DFT results

With HSE06 hybrid DFT, we obtain for S on Si's site next to interstitial C in diamond cubic Si (space group Fd-3m) (charge +1, spin 1/2, about Cs symmetry, nucleus: Si with 4 Si at 2.34 to 2.36 Å, 3.37 Å from the atom with the most spin, mean of 2 alike) (remark: the isotropic part lacks core polarization) a principal ²⁹Si hyperfine value (smallest in size) of -16.4 MHz, a principal ²⁹Si hyperfine value (middle in size) of -16.7 MHz and a principal ²⁹Si hyperfine value (largest in size) of -33.0 MHz. With HSE06 hybrid DFT, we obtain for S substituting for N (SN) in β-trisilicon tetranitride (charge -2, spin 1/2, on the N site with 3 Si at a mean 1.74 Å, about C1 symmetry, nucleus: Si with 4 N at 1.71 to 1.75 Å, 3.04 Å from the atom with the most spin) (remark: this charge is never the stable one; the isotropic part lacks core polarization) a principal ²⁹Si hyperfine value (smallest in size) of -59.3 MHz, a principal ²⁹Si hyperfine value (middle in size) of -59.5 MHz and a principal ²⁹Si hyperfine value (largest in size) of -69.2 MHz.